Simulation summary

We ran BLYP on RhPtZnCd (Pmmm) (remark: doubtful) and found that its average Fermi velocity is 5.298 10⁵ m/s.